- α-AlF3(11-20), ligand transfer F* + TiCl4 → Cl* + TiFCl3, which hands Cl to a top Al atom (originally bonded to 5 F), 1.39 nm² cell: r²SCAN+rVV10 d_Cl-Al (new bond, product) 2.10 Å